{"compound": "4H-silicon carbide", "system": "Cd-on-Si substitution, h configuration on the Si sublattice, M(q = 0) = 2 μ_B, M(q = -1) = 1 μ_B", "method": "r2SCAN", "remark": "from an extrapolated curve; such barriers missed their lab check, and real ones can be far lower", "classical capture barrier from the configuration-coordinate curves (hole capture at charge -1) [eV]": 0.24}
{"compound": "monoclinic hafnia", "system": "Hf self-interstitial, total spin moment of 0 μB in the +2 charge state and 1 μB in the +1 charge state", "method": "HSE06", "remark": "a lower electronic state was found; such barriers missed their lab check, and real ones can be far lower", "classical capture barrier from the configuration-coordinate curves (electron capture at charge +2) [eV]": 0.16, "Marcus capture barrier (electron capture at charge +2) [eV]": 0.13}
{"compound": "beta-silicon nitride", "system": "Hf-on-Si substitution, total spin moment of 1 μB in the -1 charge state and 0 μB in the -2 charge state", "method": "r2SCAN", "remark": "such barriers missed their lab check, and real ones can be far lower", "classical capture barrier from the configuration-coordinate curves (electron capture at charge -1) [eV]": 0.11, "Marcus capture barrier (electron capture at charge -1) [eV]": 0.12, "Marcus capture barrier (hole capture at charge -2) [eV]": 1.79}
{"compound": "IGZO (InGaZnO₄)", "space_group": "P2/m, no. 10", "system": "Re-on-Ga substitution, no cation disorder, net spin moment per supercell 0 μB in charge state +4 and 1 μB in charge state +3", "method": "r2SCAN", "remark": "one charge would lose its carrier to a band; from an extrapolated curve; such barriers missed their lab check, and real ones can be far lower", "classical capture barrier from the configuration-coordinate curves (electron capture at charge +4) [eV]": 0.36}
{"compound": "wurtzite GaN", "space_group": "P63mc", "system": "B on Ga's site next to a vacancy of Ga, net spin 2 μB at charge -1 and 1 μB at charge -2", "method": "r2SCAN", "remark": "such barriers missed their lab check, and real ones can be far lower", "classical capture barrier from the configuration-coordinate curves (electron capture at charge -1) [eV]": 0.37, "Marcus capture barrier (electron capture at charge -1) [eV]": 0.27, "Marcus capture barrier (hole capture at charge -2) [eV]": 0.67}
{"compound": "monoclinic gallium(III) oxide", "system": "C-on-O substitution, 3-coordinate O site, mean O–Ga bond length 1.91 Å, spin-only moments 0 μB (charge +4) and 1 μB (charge +3), charge +4 in a higher-lying local minimum", "method": "DD-r²SCAN", "remark": "it has rearranged away from the named sites; one charge is never the lowest (negative U); an unsure charge correction; from an extrapolated curve; such barriers missed their lab check, and real ones can be far lower", "classical capture barrier from the configuration-coordinate curves (electron capture at charge +4) [eV]": 0.23}
{"compound": "zinc-blende GaAs", "space_group": "F-43m", "system": "Mn on Ga's site, net spin 4 μB at charge 0 and 5 μB at charge -1", "method": "DD-r²SCAN", "remark": "depends on the cell's size; from an extrapolated curve; such barriers missed their lab check, and real ones can be far lower", "classical capture barrier from the configuration-coordinate curves (hole capture at charge -1) [eV]": 0.18}